{"formula": "free-standing (010) slab of polar orthorhombic (Pca21) HfO2 with 6 cation layers", "case": "polar axis c, with 2 × (O added as a peroxide) on each face per 26 Å² cell", "xc": "HSE06 on r²SCAN+rVV10 geometries", "remark": "not checked against measurements; the bare film is only metastable", "energy change from the bare film (per O added as a peroxide, taking up O2, negative if favorable) [eV]": 0.285, "change in ionisation energy from the bare film (from the bulk band edge, mean of both faces) [eV]": 1.15}
{"formula": "normal spinel MgAl2O4", "case": "Sr_{Mg}", "xc": "DFT (r2SCAN)", "unpaired electrons (charge +1)": 1, "unpaired electrons (charge 0)": 0.0}
{"formula": "chd adsorbed on Ru(0001) precovered with 1.3 dmbd per nm²", "case": "1.59 nm² cell, chd: 1,3-cyclohexadiene, dmbd: 2,3-dimethylbutadiene", "xc": "r²SCAN+rVV10//rev-vdW-DF2", "remark": "the same calculation in rev-vdW-DF2 missed its lab check on clean surfaces", "adsorption energy (negative if bound) [eV]": -2.50}
{"formula": "the first transition state in the aqueous cleavage of the Si-O bond of Si(CH2OH)(OH)2-OSiH3 (a cluster model of a low-k film or a silane's monolayer) by HF with H3O⁺", "case": "3 further explicit waters, etchant at 1 mol/L, its parts already together, associative path; at this point: Si-F forms and H transfer", "xc": "ωB97M-V/SMD//B3LYP-D4", "Si-O Wiberg bond order (bond to the leaving group)": 0.65, "intrinsic atomic orbital charge on the central Si [e]": 1.80, "intrinsic atomic orbital charge on the leaving O [e]": -1.02, "Si-F Wiberg bond order (forming bond)": 0.20}
{"formula": "bare tetragonal SrTiO3(001), TiO2-ended", "case": "ordered monolayer of the carboxylic acid C7H6O2 (R-COOH → RCOO* + H*, R = phenyl, H* on a surface anion), 3.3 molecules per nm², 1 per cell", "xc": "rev-vdW-DF2", "remark": "this kind of calculation missed its lab check; such tilts were far too large", "tilt of the tails from the surface normal [degrees]": 39}
{"formula": "Ag/Nb(110), single adatom at a close-packed step", "xc": "r²SCAN+rVV10", "remark": "this method missed its lab check on barriers; the program warned about an electronic state; the slab's magnetism may be an artefact", "hopping barrier on the upper terrace [eV]": 0.266, "hopping barrier along the step's foot [eV]": 0.269, "barrier for descending the step by a hop, from its upper edge [eV]": 0.534, "Ehrlich-Schwoebel barrier by a hop (descent saddle less terrace saddle) [eV]": 0.445, "barrier for descending the step by exchange, from its upper edge [eV]": 0.971, "Ehrlich-Schwoebel barrier by exchange (descent saddle less terrace saddle) [eV]": 0.882}
{"formula": "bare Ag(111)", "case": "ordered monolayer of the phosphonic acid C12H27O3P (R-PO(OH)2 → RPO3* + H2, R = dodecyl), 3.47 molecules per nm², 1 per cell", "xc": "optB88-vdW on rev-vdW-DF2 geometries", "remark": "not checked against measurements", "reaction energy per molecule (from the uncoated surface and the gas, negative if favourable) [eV]": -1.40}
{"formula": "AlSb (space group F-43m) doped with Cd to 1.1×10²¹ cm⁻³ (6.25% substitution of Al)", "case": "periodic array of neutral dopants, at the undoped r2SCAN+rVV10 lattice, no spin-orbit coupling", "xc": "DFT (r2SCAN)", "remark": "not checked against measurements", "energy of the conduction valley at L relative to the band edge (undoped host) [eV]": 0.229, "change on doping in the energy of the conduction valley at L relative to the band edge [eV]": 0.023, "energy of the conduction valley at Γ relative to the band edge (undoped host) [eV]": 0.626, "change on doping in the energy of the conduction valley at Γ relative to the band edge [eV]": 0.006}